Simulation summary

Sr2CuF6(1 0 0) surface in Cmce by r2SCAN+U+rVV10 => surface energy γ 0.64 J/m²
Ba7Cu16AlO16 in I-42m by DFT (PBEsol) => cell volume per atom 15.2 Å³ per atom
K2Mn3F8(2 2 -1) surface in C2/m by r2SCAN+U => surface energy γ 0.43 J/m²
CuGa2SbTe2 in I-4m2 by the study of doping limits (r2SCAN, against HSE06's band edges) => p-type doping limit relative to the valence band maximum -0.12 eV, EC − EF at the n-type doping limit -0.10 eV
In3AsSe6 in Pm by DFT (r2SCAN) => ρ 5.31 g/cm³, formation energy with respect to competing phases 43 meV per atom, atomisation energy per atom 3.03 eV atom⁻¹
ZnNiSi2O6 in C2/c, ion: Cu, by: interstitial, directions: 1 by a learned potential (on structures that it relaxed and DFT didn't) => MLFF-predicted migration energy Em of Cu_i along the easiest route 0.496 eV
Sc3BiO in Pm-3m by r2SCANh (remark: the magnetic order is undecided) => total magnetic moment per atom 0.73 Bohr magnetons per atom
NaCuHf2Se5 in Cmcm by hybrid DFT (HSE06) => calculated smallest direct gap 1.30 eV, calculated SOC-corrected band gap 1.19 eV
PbZrO4(0 1 0) surface in P2/c by r2SCAN+rVV10 => depth of the conduction band minimum below the vacuum level in semilocal DFT 4.99 eV, depth of the valence band maximum below the vacuum level in semilocal DFT 7.30 eV
AgZn2AlTe4 in I-42m by r2SCAN+rVV10 => enthalpy of formation -0.46 eV atom⁻¹
yavapaiite-type BaGe(PO4)2(1 1 -2) surface by r2SCAN+rVV10 => depth of the conduction band minimum below the vacuum level in semilocal DFT 2.79 eV, depth of the valence band maximum below the vacuum level in semilocal DFT 8.16 eV
SmTi2Ir2 in I4/mmm by DFT (r2SCAN) => modulus of elasticity in shear 34 GPa, elastic modulus (E) 95 GPa